DFT results

[hybrid DFT (HSE06)] orthorhombic ZrGe2Si3N8 (Imm2): calculated widest gap near the Fermi level = 3.179 eV, calculated gap between filled and empty levels = 3.179 eV
[HSE03] VSn4Se10 (C2/m), sheet, 2 layers (remark: doubtful: the cells may differ in a second way, such as a distortion that only some of them made, so their differences needn't come from the stated change): magnetic moment = 0.07 μB per atom
[DFT (r2SCAN)] (110)-oriented orthorhombic Ti2GaGe3 surface (Amm2), 7.7 Å thin film: density of states within about 0.2 eV of the Fermi level = 0.493 states/eV per atom
[DFT (r2SCAN)] MgV2O6 (C2/m), H substituting for O (2-fold site), 1 in 36: net spin moment of the cell = 0.999 μB, largest spin moment on one atom = 0.910 μB
[r2SCAN+rVV10] Al2MnWO8 (Cmmm): largest spin moment on one atom = 2.582 μB
[PET-OMat-S+D3(BJ) (machine-learned potential)] trigonal Ca2PbBr6 (P-31m): volume = 33.5 Å³ per atom
[DFT (r2SCAN)] IrPdNi2Si2 (P4mm), neutral Ni vacancy, 24-atom cell, from the pure elements: formation energy = 1.28 eV
[DFT (PBEsol)] orthorhombic InAl3N4 (Amm2), neutral Al vacancy (V_Al) (site 2 of 2), 32-atom supercell, referenced to the pure elements: formation energy = 8.91 eV
[MVS] (110)-oriented tetragonal YbPb surface (P4/mmm), 7.5 Å thin film (remark: doubtful): density of states within about 0.2 eV of the Fermi level = 0.612 states/eV per atom
[MACE-MPA-0 (machine-learned potential)] tetragonal In2SbP (P-4m2): bulk modulus = 49 GPa
[r2SCAN+rVV10] Al7P3As3Sb (Imm2), neutral As vacancy (site 3 of 3), 28-atom cell, from the pure elements (remark: doubtful: it includes the strain energy of another functional's geometry): formation energy = 4.42 eV
[DFT (r2SCAN)] trigonal Hf3Zr3NiSb2 (P31m), neutral Zr-on-Hf antisite defect (Zr_Hf), simulation box of 27 atoms: density of states within about 0.4 eV of the Fermi level = 0.659 states/eV per atom